compound  system  functional  remark  reactant Ead (negative for exothermic adsorption) [eV]  energy of reaction ΔEr (reactants and products both separated) [eV]  reaction energy ΔE from non-interacting reactants to adsorbed products, desorption not included [eV]  energy cost of releasing the product molecule from the surface into the gas phase [eV]
α-cristobalite SiO2(101) with 4.9 single silanols per nm²  reaction O-Zr(MeCp)2(OMe)* + H2O → O-Zr(MeCp)2(OH)* + MeOH (co-reactant's ligand exchange; following O-H* + Zr(MeCp)2Me(OMe) → O-Zr(MeCp)2(OMe)* + CH4; the grafted Zr is bonded to one O of the surface), 1.63 nm² cell  HSE06-D3(BJ)//r2SCAN+rVV10 with a ωB97M-V cluster correction  not checked against measurements  -0.46  -0.05  -0.45  0.40